Calculated properties

Calculations on LaRu2NiGa4(10-10) surface [R-3m, No. 166] (thickness t = 4.8 Å) with r2SCAN+rVV10 yield a density of states within about 0.2 eV of the Fermi level of 0.729 states/eV per atom.
With GGA-PBEsol, we obtain for C40 vanadium disilicide(11-20) surface [P6422, No. 181] (thickness t = 7.6 Å) a surface energy of 2.50 J/m2.